| compound | symmetry | theory | result |
|---|---|---|---|
| YHf2N3 | P-3m1 | linear response in r2SCAN | e-ph coupling parameter λ from the r²SCAN meta-GGA 0.59 |
| BaGe₂O₅ (barium digermanate) | Cmce, No. 64 | r2SCAN meta-GGA | lattice thermal conductivity κa at 300 K from r2SCAN BTE calculations 6.70 W/m·K; lattice thermal cond. κ_latt ∥ b (T = 300 K, r2SCAN, Boltzmann eq.) 5.21 W/m·K; c-axis lattice thermal conductivity at 300 K from the Boltzmann transport equation with r2SCAN 2.49 W/m·K; thermal-conductivity-weighted median phonon mean free path at 300 K from r2SCAN BTE calculations 40.1 nm; r2SCAN-BTE orientationally averaged lattice thermal conductivity at 300 K in the isotopically pure limit 4.84 W/m·K; 4-phonon to total scattering rate ratio for heat-carrying modes (phonon BTE, r2SCAN, 300 K) 4.4 % |